We ran PBEsol on HSE06 geometries on Pd on C's site in C (Fd-3m) (charge 0, spin 1, about C3v symmetry, nucleus: C with 4 C at 1.51 to 1.56 Å and 1 Pd at 2.49 Å, 2.49 Å from the atom with the most spin, mean of 3 alike) and found that its isotropic ¹³C hyperfine coupling a is -4.49 MHz, its axial ¹³C hyperfine coupling b (A∥ = a + 2b) is 0.40 MHz and its net spin on the atom (in its Voronoi cell) is 0.001 electrons. When a defect pair of a Sc-for-Si substitution and interstitial C in 4H-SiC (4H polytype, charge -2, spin 1/2, on the quasi-cubic site of Si, about Cs symmetry, nucleus: C with 4 Si at 1.86 to 1.94 Å, 2.69 Å from the atom with the most spin, mean of 2 alike) is calculated with PBEsol on HSE06 geometries, the isotropic ¹³C hyperfine coupling a is 38.8 MHz, the axial ¹³C hyperfine coupling b (A∥ = a + 2b) is 3.00 MHz and the net spin on the atom (in its Voronoi cell) is 0.036 electrons.